Calculated properties

* non-crystalline InGaZnO4 formed by cooling at 3 kelvin per picosecond, O atom (bonded to 1 In, 1 Ga and 1 Zn; 3.88 Å from the defect) at an O vacancy (charge 0; the missing O was bonded to 2 In and 1 Zn; nearest metals Zn at 1.6 Å, In at 1.9 Å, In at 1.9 Å, Ga at 3.3 Å and Zn at 3.6 Å): r2SCAN (remark: such values missed their lab check; a learned potential made the glass) electric quadrupole coupling constant C_Q of the O-17 nucleus 3.22 MHz, electric field gradient asymmetry parameter 0.56
* amorphous In-Ga-Zn oxide (In:Ga:Zn = 4:2:3), O atom (bonded to 3 In and 1 Zn; 2.53 Å from the defect) at an O vacancy (charge 0; the missing O was bonded to 4 In; nearest metals In at 2.2 Å, In at 2.2 Å, In at 2.4 Å, In at 2.4 Å and In at 3.1 Å): r2SCAN (remark: such values missed their lab check; a learned potential made the glass) electric quadrupole coupling constant C_Q of the O-17 nucleus 5.51 MHz, electric field gradient asymmetry parameter 0.49
* amorphous In-Ga-Zn-O (In:Ga:Zn = 2:2:1), O atom (bonded to 3 In and 1 Zn; 2.60 Å from the defect) at interstitial H (charge +1; as a hydroxyl; nearest metals Zn at 2.3 Å, In at 2.5 Å, Zn at 2.6 Å, In at 2.6 Å and In at 2.8 Å): r2SCAN (remark: such values missed their lab check; a learned potential made the glass) electric quadrupole coupling constant C_Q of the O-17 nucleus -2.63 MHz, electric field gradient asymmetry parameter 0.57
* Ga-Zn-O in the amorphous phase (Ga:Zn at. ratio 1:2), O atom (bonded to 2 Ga and 1 Zn; 3.08 Å from the defect) at an O vacancy holding one H (charge +1; as H on metal; the missing O was bonded to 2 Ga and 1 Zn; nearest metals Ga at 1.7 Å, Zn at 2.9 Å, Ga at 3.0 Å, Zn at 3.4 Å and Zn at 3.4 Å): r2SCAN (remark: such values missed their lab check; a learned potential made the glass) electric quadrupole coupling constant C_Q of the O-17 nucleus -3.55 MHz, electric field gradient asymmetry parameter 0.88
* amorphous In-Ga-Zn-O (In:Ga:Zn = 10:1:1), O atom (bonded to 4 In at 2.17 to 2.59 Å), pristine, quenched model 2: r2SCAN with semicore states (remark: such values missed their lab check; a learned potential made the glass) electric quadrupole coupling constant C_Q of the O-17 nucleus 2.76 MHz
* amorphous In-Ga-Zn-O (In:Ga:Zn = 1:1:4), O atom (neighbours Zn at 1.90 Å (which has 4 O), Zn at 1.91 Å (4 O), Zn at 1.92 Å (4 O); 3.19 Å from the defect) at an O vacancy holding one H (charge +1; as H on metal; the missing O was bonded to 1 Ga and 2 Zn; nearest metals Ga at 1.7 Å, Zn at 1.9 Å, Zn at 2.9 Å, Ga at 3.4 Å and Zn at 3.4 Å): HSE06 on r2SCAN geometries (remark: such values missed their lab check; a learned potential made the glass) electric quadrupole coupling constant C_Q of the O-17 nucleus 4.33 MHz, electric field gradient asymmetry parameter 0.57
* amorphous In-Ga-Zn-O (In:Ga:Zn = 5:1:6), O atom (bonded to 1 In, 1 Ga and 1 Zn at 1.91 to 2.08 Å), pristine, quenched model 2: LAK on r2SCAN geometries (remark: such values missed their lab check; a learned potential made the glass) electric quadrupole coupling constant C_Q of the O-17 nucleus -3.25 MHz
* amorphous In-Ga-Zn oxide (In:Ga:Zn = 2:1:1), O atom (bonded to 2 In and 1 Ga at 2.02 to 2.06 Å), defect-free, quenched sample 7: r2SCAN with semicore states (remark: such values missed their lab check; a learned potential made the glass) electric quadrupole coupling constant C_Q of the O-17 nucleus 5.70 MHz
* In-Zn-O in the amorphous phase (In:Zn at. ratio 1:5), O atom (bonded to 2 In and 2 Zn at 1.93 to 2.20 Å), pristine, quenched model 2: r2SCAN with semicore states (remark: such values missed their lab check; a learned potential made the glass; the sign means little, as η is near 1) electric quadrupole coupling constant C_Q of the O-17 nucleus 2.68 MHz
* Ga-Zn-O in the amorphous phase (Ga:Zn at. ratio 1:1), O atom (bonded to 1 Ga and 3 Zn; to 4 Zn without the defect; 2.61 Å from the defect) at interstitial H (charge -1; as H on metal; nearest metals Zn at 1.7 Å, Zn at 1.9 Å, Zn at 2.3 Å, Zn at 2.8 Å and Zn at 3.0 Å): LAK on r2SCAN geometries (remark: such values missed their lab check; a learned potential made the glass; usually not the lowest form at this charge; includes a lasting rearrangement of the glass) electric quadrupole coupling constant C_Q of the O-17 nucleus 1.62 MHz
* amorphous In-Ga-Zn oxide (In:Ga:Zn = 1:1:2), O atom (bonded to 4 Zn; 3.32 Å from the defect) at an O vacancy holding one H (charge +1; as H on metal; the missing O was bonded to 1 Ga and 2 Zn; nearest metals Zn at 1.7 Å, Zn at 1.8 Å, Ga at 2.6 Å, Zn at 3.1 Å and Ga at 3.2 Å): LAK on r2SCAN geometries (remark: such values missed their lab check; a learned potential made the glass) electric quadrupole coupling constant C_Q of the O-17 nucleus -1.40 MHz
* In-Ga-O in the amorphous phase (In:Ga at. ratio 2:1), O atom (bonded to 4 In; 3.37 Å from the defect) at an O vacancy holding one H (charge -1; as H on metal; the missing O was bonded to 2 In and 1 Ga; nearest metals In at 1.4 Å, In at 1.9 Å, Ga at 2.2 Å, In at 3.4 Å and In at 3.4 Å): r2SCAN (remark: such values missed their lab check; a learned potential made the glass; metals trap two of the electrons, and in HSE06 such forms are almost never as stable as charge +1) electric quadrupole coupling constant C_Q of the O-17 nucleus 2.09 MHz, electric field gradient asymmetry parameter 0.66
* amorphous In-Ga oxide (In:Ga = 1:1), O atom (bonded to 4 In; to 3 In and 1 Ga without the defect; 3.38 Å from the defect) at interstitial H (charge -1; as a hydroxyl; nearest metals Ga at 2.4 Å, In at 2.6 Å, In at 2.7 Å, Ga at 2.8 Å and Ga at 2.9 Å): HSE06 on r2SCAN geometries (remark: such values missed their lab check; a learned potential made the glass; the structure isn't a minimum in HSE06; metals trap two of the electrons, and in HSE06 such forms are almost never as stable as charge +1; includes a lasting rearrangement of the glass; the sign means little, as η is near 1) electric quadrupole coupling constant C_Q of the O-17 nucleus -2.92 MHz
* amorphous In-Ga-Zn-O (In:Ga:Zn = 2:1:3), O atom (bonded to 2 In and 2 Zn at 1.94 to 2.25 Å), pristine, quenched model 1: r2SCAN with semicore states (remark: such values missed their lab check; a learned potential made the glass) electric quadrupole coupling constant C_Q of the O-17 nucleus 2.65 MHz
* amorphous In-Ga-Zn oxide (In:Ga:Zn = 1:3:6), O atom (bonded to 1 Ga and 3 Zn; 3.53 Å from the defect) at an O vacancy holding two H (charge +2; as one H on metal and a hydroxyl; the missing O was bonded to 1 Ga and 3 Zn; nearest metals Ga at 1.7 Å, Zn at 2.0 Å, Zn at 2.1 Å, Zn at 2.4 Å and Ga at 3.3 Å): r2SCAN (remark: such values missed their lab check; a learned potential made the glass; includes a lasting rearrangement of the glass) electric quadrupole coupling constant C_Q of the O-17 nucleus 2.09 MHz, electric field gradient asymmetry parameter 0.86
* amorphous In-Ga-Zn oxide (In:Ga:Zn = 3:1:1), O atom (bonded to 3 In at 2.10 to 2.14 Å) (the lower in coupling of 2 such), defect-free, quenched sample 3: LAK on r2SCAN geometries (remark: such values missed their lab check; a learned potential made the glass) electric quadrupole coupling constant C_Q of the O-17 nucleus 3.78 MHz
* amorphous In-Zn oxide (In:Zn = 1:1), O atom (bonded to 3 In and 2 Zn; to 2 In and 2 Zn without the defect; 2.60 Å from the defect) at an O vacancy holding two H (charge 0; as two H on metals; the missing O was bonded to 4 In; nearest metals In at 2.1 Å, In at 2.2 Å, In at 2.2 Å, In at 2.3 Å and Zn at 3.5 Å): LAK on r2SCAN geometries (remark: such values missed their lab check; a learned potential made the glass) electric quadrupole coupling constant C_Q of the O-17 nucleus -2.78 MHz
* amorphous In-Ga-Zn-O (In:Ga:Zn = 3:1:2), O atom (bonded to 2 In and 2 Zn; 3.26 Å from the defect) at an O vacancy (charge 0; the missing O was bonded to 1 In, 1 Ga and 2 Zn; nearest metals Ga at 1.8 Å, Zn at 1.9 Å, Zn at 2.4 Å, In at 2.5 Å and In at 3.4 Å): LAK on r2SCAN geometries (remark: such values missed their lab check; a learned potential made the glass; the sign means little, as η is near 1) electric quadrupole coupling constant C_Q of the O-17 nucleus -1.05 MHz
* amorphous In-Ga-Zn-O (In:Ga:Zn = 3:2:1), O atom (bonded to 3 In and 1 Ga; 3.01 Å from the defect) at an O vacancy holding one H (charge +1; as H on metal; the missing O was bonded to 2 In and 2 Ga; nearest metals In at 2.0 Å, Ga at 2.3 Å, In at 2.3 Å, Ga at 2.4 Å and In at 2.9 Å): r2SCAN (remark: such values missed their lab check; a learned potential made the glass) electric quadrupole coupling constant C_Q of the O-17 nucleus 1.84 MHz, electric field gradient asymmetry parameter 0.20
* amorphous In-Ga-Zn-O (In:Ga:Zn = 1:3:2), O atom (neighbours Ga at 1.88 Å (which has 5 O), Zn at 2.01 Å (4 O), Zn at 2.02 Å (4 O), Ga at 2.07 Å (4 O); 2.43 Å from the defect) at interstitial H (charge -1; as H on metal; nearest metals Ga at 1.5 Å, Zn at 2.6 Å, Ga at 3.0 Å, Ga at 3.0 Å and Ga at 3.1 Å): LAK on r2SCAN geometries (remark: such values missed their lab check; a learned potential made the glass; usually not the lowest form at this charge) electric quadrupole coupling constant C_Q of the O-17 nucleus -2.24 MHz, electric field gradient asymmetry parameter 0.58
* amorphous In-Ga-Zn-O (In:Ga:Zn = 1:2:1), O atom (bonded to 1 In and 2 Ga; 2.82 Å from the defect) at interstitial H (charge +1; as a hydroxyl; nearest metals Zn at 2.4 Å, In at 2.6 Å, In at 2.6 Å, Ga at 2.9 Å and Ga at 3.0 Å): r2SCAN (remark: such values missed their lab check; a learned potential made the glass) electric quadrupole coupling constant C_Q of the O-17 nucleus 5.53 MHz, electric field gradient asymmetry parameter 0.17
* amorphous In-Ga-Zn-O (In:Ga:Zn = 5:1:3), O atom (bonded to 2 In and 2 Zn; 3.25 Å from the defect) at an O vacancy holding one H (charge +1; as H on metal; the missing O was bonded to 2 In and 2 Zn; nearest metals Zn at 1.7 Å, In at 2.5 Å, In at 2.7 Å, Zn at 2.8 Å and Ga at 3.1 Å): r2SCAN (remark: such values missed their lab check; a learned potential made the glass; includes a lasting rearrangement of the glass) electric quadrupole coupling constant C_Q of the O-17 nucleus 2.44 MHz, electric field gradient asymmetry parameter 0.70
* In-Zn-O in the amorphous phase (In:Zn at. ratio 1:2), O atom (bonded to 4 In; 2.64 Å from the defect) at an O vacancy (charge 0; the missing O was bonded to 2 In and 2 Zn; nearest metals In at 1.5 Å, Zn at 1.9 Å, In at 2.6 Å, Zn at 3.0 Å and Zn at 3.0 Å): HSE06 on r2SCAN geometries (remark: such values missed their lab check; a learned potential made the glass) electric quadrupole coupling constant C_Q of the O-17 nucleus 3.51 MHz
* In-Zn-O in the amorphous phase (In:Zn at. ratio 1:3), O atom (bonded to 1 In and 3 Zn; 3.47 Å from the defect) at an O vacancy (charge 0; the missing O was bonded to 2 In and 2 Zn; nearest metals Zn at 1.6 Å, In at 2.0 Å, Zn at 2.2 Å, In at 2.6 Å and Zn at 2.7 Å): LAK on r2SCAN geometries (remark: such values missed their lab check; a learned potential made the glass; it may ionize in a larger cell) electric quadrupole coupling constant C_Q of the O-17 nucleus -1.54 MHz
* amorphous In2O3, O atom (bonded to 4 In at 2.14 to 2.25 Å), defect-free, quenched sample 3: HSE06 on r2SCAN geometries (remark: such values missed their lab check; a learned potential made the glass) electric quadrupole coupling constant C_Q of the O-17 nucleus 1.92 MHz